DFT results

1. monoclinic In2Ge2O7, germanium-site antimony (Sb_Ge), site fraction 1/6: PBE+D3(BJ) (remark: doubtful: it includes the strain energy of another functional's geometry) ΔE_sub 2.69 eV
2. GeSi4 (space group C2/m), Bi substituting for Ge, 1 in 6: PBEsol ΔE_sub 1.62 eV
3. fluorite-type SrCl2 (space group Fm-3m), strontium-site lutetium (Lu_Sr), site fraction 1/16: PET-OMat-S (machine-learned potential) ΔE_sub 1.42 eV
4. WC-type NbN (space group P-6m2), P substituting for N, under -0.5% of biaxial strain in the (0001) plane, 1 in 27: MACE-MPA-0 (machine-learned potential) ΔE_sub 2.98 eV
5. GeSe2, germanium-site bismuth (Bi_Ge) in a sheet, site fraction 1/12: PBE ΔE_sub 0.17 eV
6. orthorhombic ZrGeTe4 (space group Cmc2_1), tellurium-site bismuth (Bi_Te) (site 1 of 4), site fraction 1/24: r²SCAN+D3(BJ) (remark: doubtful) ΔE_sub 0.96 eV
7. trigonal In2Ga2SSe3 (space group P3m1), sulfur-site phosphorus (P_S), site fraction 1/4: PET-OMat-S+D3(BJ) (machine-learned potential) ΔE_sub 1.29 eV
8. rhombohedral Sc4AlN5 (space group R-3m), aluminum-site mercury (Hg_Al), site fraction 1/4: PBE (remark: doubtful: it includes the strain energy of another functional's geometry) ΔE_sub 6.86 eV
9. tetragonal MnCr2S4 (space group I4_1/amd), manganese-site aluminum (Al_Mn), site fraction 1/4: PBE ΔE_sub -0.53 eV
10. rhombohedral ScTaC2 (space group R-3m), tantalum-site zirconium (Zr_Ta), site fraction 1/7: PBEsol ΔE_sub 0.41 eV
11. trigonal Cd3SSeTe (space group P3m1), cadmium-site indium (In_Cd) (site 6 of 6), site fraction 1/18: PET-OMat-S (machine-learned potential) ΔE_sub 0.54 eV
12. LiBC (space group P63/mmc), Ag substituting for Li, 1 in 18: PBEsol (remark: doubtful: it includes the strain energy of another functional's geometry) ΔE_sub 2.82 eV
13. tetragonal IrPdGe (space group P4/nmm), palladium-site indium (In_Pd), site fraction 1/8: PBE ΔE_sub -0.36 eV
14. Cd2Zn3Se3Te2 (space group Cm), P substituting for Se (next to 4 Zn), 1 in 9: PBE (remark: doubtful: it includes the strain energy of another functional's geometry) ΔE_sub 1.50 eV
15. hexagonal close-packed Al, substitutional indium (In_Al), site fraction 1/48: PBEsol ΔE_sub 0.69 eV
16. trigonal GaB2AsSb2 (space group P3m1), boron-site silicon (Si_B) (next to 3 As and 1 Sb), site fraction 1/8: PBE ΔE_sub -0.42 eV
17. tetragonal Ba3Si4 (space group P4_2/mnm), barium-site lanthanum (La_Ba) (site 2 of 3), site fraction 1/12: PBEsol+D3(BJ) (remark: doubtful: it includes the strain energy of another functional's geometry) ΔE_sub -0.53 eV
18. rhombohedral Al2Se3 (space group R3), selenium-site antimony (Sb_Se) (site 2 of 4), site fraction 1/24: TPSS (remark: doubtful: it includes the strain energy of another functional's geometry) ΔE_sub 1.94 eV
19. trigonal BaAlSiH (space group P3m1), aluminum-site tin (Sn_Al), +0.5% biaxial strain in the (0001) plane (indexed on the ordered cell), 1 in 9: PBE+rVV10L (remark: doubtful: it includes the strain energy of another functional's geometry) ΔE_sub 0.76 eV
20. orthorhombic ZrTiSi4 (space group Amm2), titanium-site hafnium (Hf_Ti), site fraction 1/5: PBE (remark: doubtful: it includes the strain energy of another functional's geometry) ΔE_sub 0.05 eV
21. TaNbN2 (space group Cmc21), Hf substituting for Ta, 1 in 8: r²SCAN+D3(BJ)+SOC (remark: doubtful: it includes the strain energy of another functional's geometry) ΔE_sub -0.23 eV
22. monoclinic SnGe2Si2 (space group Cm), silicon-site aluminum (Al_Si) (site 3 of 4), site fraction 1/12: PW91 (remark: doubtful: it includes the strain energy of another functional's geometry) ΔE_sub -0.15 eV
23. trigonal GaAl2N3 (space group P3m1), nitrogen-site oxygen (O_N) (site 5 of 6), site fraction 1/24: WC (remark: doubtful: it includes the strain energy of another functional's geometry) ΔE_sub -0.37 eV
24. trigonal Ag5Pb2O6 (space group P-31m), silver-site indium (In_Ag) (3-fold site), site fraction 1/10: PBEsol ΔE_sub -1.48 eV
25. orthorhombic YAlPAs (space group Pmm2), phosphorus-site tellurium (Te_P), site fraction 1/8: PBE (remark: doubtful: it includes the strain energy of another functional's geometry) ΔE_sub 0.12 eV
26. monoclinic Cs6ZnSnS6 (space group Cm), sulfur-site chlorine (Cl_S) (site 2 of 4), site fraction 1/12: PBE (remark: doubtful: it includes the strain energy of another functional's geometry) ΔE_sub -0.35 eV
27. rhombohedral Ga2NP (space group R3m), nitrogen-site carbon (C_N), site fraction 1/7: PBEsol ΔE_sub 1.51 eV
28. monoclinic Hf2ZrTiN4 (space group P2/m), titanium-site tin (Sn_Ti), site fraction 1/4: PET-OMAD-S (machine-learned potential) ΔE_sub 6.09 eV
29. trigonal GeSi4C (space group P3m1), germanium-site bismuth (Bi_Ge), -2% biaxial strain in the (0001) plane (indexed on the ordered cell), 1 in 4: PBEsol ΔE_sub 1.92 eV
30. cubic Mg3Sc (space group Pm-3m), magnesium-site lithium (Li_Mg), site fraction 1/24: PBE (remark: doubtful: it includes the strain energy of another functional's geometry) ΔE_sub 0.32 eV
31. tetragonal Ru2CoCuAl8 (space group P4/mmm), ruthenium-site palladium (Pd_Ru) (next to 8 Al and 2 Co), site fraction 1/8: r²SCAN+rVV10 ΔE_sub 0.51 eV
32. In3GaGeTe5 (space group C2), Bi substituting for Te (site 5 of 5), 1 in 15: rev-vdW-DF2 (remark: doubtful: it includes the strain energy of another functional's geometry) ΔE_sub 0.73 eV